First-principles data

Mg on B's site in BN (space group F-43m) (charge -1) was studied in HSE06, where its direction-independent on-site spring constant k of magnesium equals 30.9 eV/Å².